Simulation summary

Ca₃V₁₇O₂₀ (001) (space group C2/m, monoclinic), on: cation, u: V 3; r²SCAN+U with 3 eV on V; E_ads(CO) on a metal or metalloid ion -0.92 eV; E_ads(H₂O) on a metal or metalloid ion -0.67 eV; ΔΔE_ads(CO − H₂O) at a metal/metalloid ion site -0.25 eV
Mo2O3 (space group Pbcn), (100) surface; r²SCAN+U; E_ads(CO) on a metal or metalloid ion -1.18 eV
VO (010) (space group Pmmn, orthorhombic), on: cation; r²SCAN+U; E_ads(CO) on a metal or metalloid ion -1.25 eV; E_ads(H₂O) on a metal or metalloid ion -0.68 eV; ΔΔE_ads(CO − H₂O) at a metal/metalloid ion site -0.58 eV
orthorhombic Ag₂SO₄ (001), on: cation; r²SCAN; E_ads(CO) on a metal or metalloid ion -0.70 eV; E_ads(H₂O) on a metal or metalloid ion -0.78 eV; ΔΔE_ads(CO − H₂O) at a metal/metalloid ion site 0.08 eV
ilmenite NiTiO₃ (10-14) (space group R-3, rhombohedral), on: cation; r²SCAN; E_ads(CO) on a metal or metalloid ion -0.82 eV
monoclinic TiO (010) (space group C2/m, monoclinic), on: cation; r²SCAN+U; E_ads(CO) on a metal or metalloid ion -3.45 eV; E_ads(H₂O) on a metal or metalloid ion -0.62 eV; ΔΔE_ads(CO − H₂O) at a metal/metalloid ion site -2.83 eV
Pb₃O₅ (010) (space group Cmce, orthorhombic); r²SCAN; E_ads(CO) on a metal or metalloid ion -0.21 eV
SrNiSi₂O₆ (110) (space group C2/c, monoclinic), on: cation; r²SCAN+U; E_ads(CO) on a metal or metalloid ion -0.36 eV
Mg₄VO₅ (001) (space group I4/m, tetragonal), on: cation; r²SCAN+U; E_ads(CO) on a metal or metalloid ion -1.26 eV; E_ads(H₂O) on a metal or metalloid ion -0.68 eV; ΔΔE_ads(CO − H₂O) at a metal/metalloid ion site -0.58 eV
Ca2Ti5O9 (space group Pmm2), (010) surface; r²SCAN+U; E_ads(CO) on a metal or metalloid ion -0.47 eV
MgCoGaO₄ (001) (space group Imma, orthorhombic); r²SCAN; E_ads(CO) on a metal or metalloid ion -1.43 eV
Mo17O24 (space group R-3), (0001) surface, on: cation; r²SCAN+U; E_ads(CO) on a metal or metalloid ion -1.31 eV; E_ads(H₂O) on a metal or metalloid ion -1.61 eV; ΔΔE_ads(CO − H₂O) at a metal/metalloid ion site 0.30 eV